Computed values

Within harmonic transition-state theory on rev-vdW-DF2, the reaction Co(acac)* → Co(CH3C(O)CHC(CH2)O)* + H* on Co(0001) (acac: acetylacetonate) (remark: this method missed its lab check on barriers) is found to have a log10 of the forward rate constant in s⁻¹ at 200 °C of 9.1, a log10 of the forward rate constant in s⁻¹ at 300 °C of 9.8, a log10 of the forward rate constant in s⁻¹ at 400 °C of 10.3 and a log10 of the reverse rate coefficient in s⁻¹ per surface site at 300 °C, for unit coverages of the reacting species of 5.8. Within ωB97M-V/SMD//B3LYP-D4, the aqueous cleavage of the Nb-N bond of NbO(OH)2-NHNbO(OH)2 (a cluster model of the oxidised surface of a nitride of Nb) by water (3 further explicit waters, in pure water, hydrolysis) (remark: this method missed its lab check; the metal has fewer neighbors than in many solids, so may react far more easily than its film; the metal may hold too few waters; ωB97M-V's barriers on metals are below measured ones; forms with a further bridge, which can be much lower, were left out) is found to have a contribution of the gas-phase electronic energy to Δ‡G at T = 25 °C of -3.0 kJ/mol, an implicit solvation term in ΔG‡ (25 °C) of 31.2 kJ/mol, a zero-point vibrational energy (ZPVE) contribution to the Gibbs energy of activation at 25 °C of -3.7 kJ/mol, a thermal enthalpy term in the activation free energy at 25 °C of 0.2 kJ/mol and an entropic barrier −TΔS‡ at 25 °C of -0.6 kJ/mol. Within PBEsol ΔSCF on r2SCAN geometries, a substitutional Sb impurity complexed with a substitutional Ge impurity in Si-I (charge +1, atom: Si with 3 Si at 2.34 to 2.35 Å and 1 Sb at 2.55 Å, 2.6 Å from the defect) (remark: such values missed their lab check; one k-point can split like atoms by about 0.3 eV; the frozen core may make Si's shifts 10 to 20% too large) is found to have a Si 2p core-level shift (CLS) referenced to the ideal bulk crystal of 0.54 eV. Within DFT-LDA, AlN (wurtzite), Mg content 16.7% and Ta content 8.33% of cation sites ((0001) film, biaxial strain ε = 0%, one Al36Mg8Ta4N48 quasirandom cell, no domain walls) (remark: the same calculation in r2SCAN+rVV10 missed its lab check) is found to have an effective d33 of a film clamped by its substrate, along the film normal of 7.42 pm/V. Within r2SCAN on r2SCAN+rVV10 geometries, a surface Ir atom (bonded to H and 9 Ir; 1.2 Å below the adsorbate-free surface's top heavy atom) beside adsorbed atomic H on Ir(111), with a quarter layer of O in fcc hollows (2×2) (coverage 0.98 per nm²) is found to have an atoms-in-molecules (AIM) charge on Ir in the ground state of -0.02 e and a Bader charge on core-ionised Ir, counting the hole's positive charge of -0.21 e. Within scalar-relativistic r2SCAN, a neutral Mg atom interacting with a neutral Ca atom in vacuum (lowest electronic state found, unrestricted calculation) is found to have a number of excess majority-spin electrons at a distance of 2.4 Å of 2, a number of excess majority-spin electrons at a distance of 2.6 Å of 2, a number of excess majority-spin electrons at a distance of 2.8 Å of 2, a number of excess majority-spin electrons at a distance of 3 Å of 0.00, a number of excess majority-spin electrons at a distance of 3.25 Å of 0.00 and a number of excess majority-spin electrons at a distance of 3.5 Å of 0.00. Within PBE0-D3(BJ)/SMD//B3LYP-D4, Ge-Ge bond breaking by HF in aqueous germanium etching (cluster model GeH(GeH3)2-GeH3) (3 extra explicit H2O, [etchant] = 1 M, direct route, no adduct) (remark: this method missed its lab check; the change with temperature is unreliable; ωB97M-V's barriers for Ge and SiGe are far above those from measured etch rates) is found to have a log10 k (Eyring, per bond, k in s⁻¹, 80 °C, 1 M etchant) of -13.7. Within transition-state theory with Eckart tunneling on PW6B95-D3(BJ)//ωB97X-D3(BJ), the gas-phase reaction SiCl3(CH2CH2CH3) + Si(OSiH3)3 → SiCl2(CH2CH2CH3) + SiCl(OSiH3)3 (second reactant: a molecular model of an E′ centre, which is a threefold Si with an unpaired electron; surface modeled: silica) (remark: not checked against measurements) is found to have a log10 of the high-pressure-limit rate constant (cm³ molecule⁻¹ s⁻¹) at 100 °C of -22.6, a log10 of the high-pressure-limit rate constant (cm³ molecule⁻¹ s⁻¹) at 200 °C of -21.4, a log10 of the high-pressure-limit rate constant (cm³ molecule⁻¹ s⁻¹) at 300 °C of -20.5 and a log10 of the high-pressure-limit rate constant (cm³ molecule⁻¹ s⁻¹) at 400 °C of -19.9. Within scalar-relativistic MP2, a neutral Mg atom interacting with a neutral In atom in vacuum (lowest electronic state found, head-on collision, vs. center-of-mass energy) (remark: not checked against measurements) is found to have a minimum approach distance at an energy of 1000 eV of 0.520 Å and a minimum approach distance at an energy of 3000 eV of 0.3498 Å. Within optB88-vdW//rev-vdW-DF2, hexagonal Laves phase Al2Zr is found to have a harmonic formation enthalpy at 298 K of -0.533 eV atom⁻¹. Within PBE0-D3(BJ)//ωB97X-D3(BJ), the gas-phase ion-pair formation e⁻ + PHEt → PH⁻ + C2H5⁺ + e⁻ (remark: not checked against measurements) is found to have a thermodynamic energy threshold E_thr at 0 K of 9.94 eV. the reaction CCN* → C2* + N* on Ru(0001) was studied in RPBE//rev-vdW-DF2 (remark: not checked against measurements), where its ΔE_rxn (species adsorbed separately) equals -0.44 eV. Bi occupying the Si lattice site at a (4,4)-type quadruple Shockley fault lying in the (0001) plane of SiC in P63mc (4H polytype, Zhdanov stacking sequence running towards the silicon face, in the +1 charge state) was studied in PBEsol on rescaled r2SCAN geometries (VASP) (remark: not checked against measurements; uncertain by about 0.01 eV from the potential step across the fault), where its segregation energy (on the site nearest the fault plane, negative if bound, from the bulk's hexagonal site, from the side of the polar fault on which the guest's energy is lower) equals 0.125 eV. Within DD-PBE0, a-InGaZnO4:F_i (fluoride site in the -1 state, F–cation distances 2.03 Å (Zn), 2.06 Å (Zn), 2.23 Å (In), E_F at the CB edge, w.r.t. ½F2) (remark: a learned potential made the glass; not checked against measurements; one site in one model) is found to have a formation energy in charge state -1 of -4.01 eV. the uptake of one C2H4O2 molecule by [Ta(C2H3O2)(OH)4(H2O)](aq) to produce [Ta(C2H3O2)2(OH)3](aq) with loss of 2 H2O (ligand, in any protonation state: acetate) was studied in ωB97M-V/SMD//B3LYP-D4 with 12 explicit outer waters plus a DLPNO-CCSD(T) correction found without them (remark: not checked against measurements, and ωB97M-V/SMD's mean absolute error on binding constants is 1.8 log units), where its logarithm of the equilibrium constant (log_10 K) at 25 °C equals 0.8. Within r2SCAN+rVV10, layered hexagonal (held flat) Ga0.75Sc0.25N with Lu on 2.08% of the cation sites (stress-free, one quasi-random Ga35Sc12LuN48 cell) is found to have a volume/cation of 23.25 Å^3 and a lattice parameter ratio c/a of 1.333. A vacancy on the O sublattice complexed with Hf-site Ti in baddeleyite-type HfO2 (charge 0, spin 1, on the O site with 3 Hf at a mean 2.08 Å, about C1 symmetry, nucleus: O with 3 Hf at 2.05 to 2.10 Å, 3.65 Å from the atom with the most spin) was studied in HSE, where its ¹⁷O principal hyperfine coupling constant (smallest in magnitude) equals -2.65 MHz, its oxygen-17 hyperfine interaction tensor eigenvalue with the middle absolute value equals -2.71 MHz, its ¹⁷O A-tensor eigenvalue of largest magnitude equals -6.54 MHz and its core-polarisation term of the isotropic ¹⁷O HFCC equals 0.86 MHz. The reaction Si-O + HF → Si-F + H-O of one molecule with one Si-O bond in amorphous MgSiO3 (at one 1.62 Å bond picked for a low product, with the attacked Si bonded to 4 O, and the leaving O to 1 Si and 2 Mg at angles of 91° and 170° to the bond, in the product) was studied in r2SCAN+rVV10 (remark: a learned potential made the glass; other bonds change too; the molecule splits at another bond first), where its Si–O distance (attacked atom to leaving atom) equals 3.44 Å, its interatomic distance from the attacked Si center to the F of the reacting molecule equals 1.69 Å, its internuclear distance r from the transferred H to the F of the attacking molecule equals 3.05 Å and its O(leaving)–H(transferred) distance equals 0.96 Å. Within r2SCAN+rVV10, a single Al atom adsorbed on the pristine β-Mo2N(001) surface (remark: this method missed its lab check on metal adatoms; the slab's magnetism may be an artefact) is found to have an adatom adsorption energy E_ads (gas-phase atom as zero, negative if bound) of -4.065 eV. A free-standing 0.69 nm thick (100) film of TaAs in I41md (4 atomic layers) was studied in PBEsol + non-self-consistent spin-orbit coupling on rescaled r2SCAN geometries, where its DOS at E_F equals 0.387 states/(eV atom). Within TASK on r2SCAN geometries, InGaZnO4 (space group R3m) with 4% Sn substitution on the In sublattice (4.9×10²⁰ cm⁻³) (Ga and Zn on separate crystal planes, periodically arranged neutral dopants, cell fixed to the undoped r2SCAN one, spin-orbit interaction omitted) (remark: not checked against measurements) is found to have a Fermi level position above the CBM (pristine host, same electron density, compensating jellium) of 0.718 eV. An O atom (bonded to 1 Ga and 3 Zn at 1.88 to 2.11 Å) in amorphous In-Ga-Zn-O (In:Ga:Zn = 2:1:1) (defect-free, melt-quenched sample 7) was studied in HSE06 on r2SCAN geometries (remark: such values missed their lab check; a learned potential made the glass), where its ¹⁷O C_Q equals 2.86 MHz. Within GGA-PBEsol, Y-doped wurtzite AlN with Y on 33.3% of cation sites ((0001) thin film under -2% biaxial strain, one quasirandom Al32Y16N48 supercell) (remark: the same calculation in r2SCAN+rVV10 missed its lab check) is found to have an electromechanical coupling coefficient k_t² of 9.5 %. Within HSE, C on O's site in monoclinic ZrO2 in P21/c (charge +2, spin 1, on the O site with 3 Zr at a mean 2.09 Å, about C1 symmetry, nucleus: O with 3 Zr at 2.04 to 2.14 Å, 2.71 Å from the atom with the most spin) (remark: this charge is never the stable one; the ground state is unsure) is found to have a Fermi contact hyperfine coupling a_iso of ¹⁷O of -8.89 MHz, a uniaxial hyperfine constant b of the oxygen-17 nucleus (A∥ = a + 2b) of -3.95 MHz, a ¹⁷O quadrupolar coupling constant C_Q of -0.68 MHz, an EFG asymmetry (V_xx − V_yy)/V_zz of 0.59, a net spin within the atom's Voronoi cell of 0.051 electrons and a net s-electron spin within the atom's projector augmented-wave sphere of 0.002 electrons.